GAM run on Rb4K4Ag4As3P (Cm) (remark: doubtful: it includes the strain energy of another functional's geometry) finished: formation energy = -0.18 eV/atom
r2SCAN run on Li₃WO₃F₃ (R3, rhombohedral) finished: formation energy = -2.81 eV/atom